An Ir-on-Si substitution in 3C-SiC (1E20 defects/cc, defect charge +1, free-carrier scattering off) was studied in r2SCAN + T-matrix and Boltzmann transport (remark: this method missed its lab check on dopants that give free carriers; the defect's scattering is probably a little low), where its LTC at room temperature with the defect modelled solely by changes in interatomic force constants equals 368 W/mK.